{"compound": "trigonal CuO6Si2Zn", "space_group": "#156", "method": "MACE-MPA-0 (machine-learned potential)", "remark": "without LO-TO splitting", "highest phonon wavenumber at q = 0 (without LO–TO splitting) [cm⁻¹]": 894}
{"compound": "hexagonal B2Ta", "method": "optB88-vdW", "remark": "without LO-TO splitting", "highest phonon wavenumber at q = 0 (without LO–TO splitting) [cm⁻¹]": 796}
{"compound": "rhombohedral O6Si2SrZn", "space_group": "#148", "method": "r2SCAN+D3(BJ)-ATM", "remark": "without LO-TO splitting", "highest phonon wavenumber at q = 0 (without LO–TO splitting) [cm⁻¹]": 791}
{"compound": "C12H8AgN5O3", "space_group": "C2", "system": "at 4 GPa", "method": "rVV10", "remark": "without LO-TO splitting", "highest phonon wavenumber at q = 0 (without LO–TO splitting) [cm⁻¹]": 3185}